Crystal, Symmetry, Case, Method, Remark, Result
Lu7Pd2Te2, No. 44, "r²SCAN geometry, a < c < b setting", HSE06, -, "specific Sharvin conductance, (111) plane 0.420 ×10¹⁵ S/m²"
rutile SnO2, No. 136, "nitrogen–nitrogen complex (NO–NO), charge +1, spin 1/2, about C1 symmetry, nucleus: Sn with 4 O at 1.96 to 2.08 Å and 2 N at 2.09 to 2.14 Å, 2.09 Å from the atom with the most spin", r2SCAN on HSE06 geometries, this charge is never the stable one, net spin within the atom's Voronoi cell 0.002 electrons
bixbyite In2O3, Ia-3, "Pd on In's site, charge 0, spin 1/2, on the In site with 6 O at a mean 2.18 Å, about Ci symmetry, nucleus: In with 6 O at 2.12 to 2.23 Å, 3.81 Å from the atom with the most spin, mean of 2 alike", r2SCAN on HSE06 geometries, -, ¹¹⁵In nuclear quadrupole coupling constant -115 MHz; net spin within the atom's Voronoi cell 0.001 electrons
an extra Ti atom in amorphous HfAl2O5, -, "charge 0, mean over cells", r2SCAN+rVV10 on r2SCAN geometries, not checked against measurements; a learned potential made the glass; an electronic state is unsure; a lower path may be missing; charge or spin leaves the guest in some cells, overall barrier to travel 10 Å from the most stable position 3.19 eV